compound & symmetry & case & functional & remark & result \\
\hline
rhombohedral rubidium tantalate (RbTaO$_{3}$) & R3m & start: r²SCAN & GW (G₀W₀@r2SCAN) & - & theoretical bandgap energy 4.2 eV \\
triclinic Cd$_{16}$Ge$_{15}$RuN$_{32}$ & P1 & - & r2SCANh & - & heat of formation -0.1 eV atom⁻¹ \\
orthorhombic Hf$_{3}$Sn$_{7}$O$_{20}$ & Cmmm & (010) surface plane & r2SCAN & - & E$_{surf}$ 1.2 J m⁻² \\
tetragonal CsSrRu$_{2}$Rh$_{2}$Ge$_{2}$As$_{2}$ & P$\bar{4}$m2 & - & r2SCAN & - & bulk modulus B$_{0}$ 63 GPa \\
tetragonal Hf$_{3}$TeSe & P4/mmm & - & r2SCAN+rVV10 & - & V/N 23 Å3/atom \\
rhombohedral gallium trichloride (GaCl$_{3}$) & R$\bar{3}$ & - & TASK & - & theoretical smallest vertical gap minus fundamental gap at the TASK level 0.10 eV \\
tetragonal Ti$_{4}$SiBi$_{2}$ & I4/mcm & - & r2SCAN & the magnetic order is undecided & net magnetic moment μ 0.0 μB per atom \\
GdLuO3 & R-3 & - & r2SCAN & - & net magnetic moment μ 0.0 μB per atom \\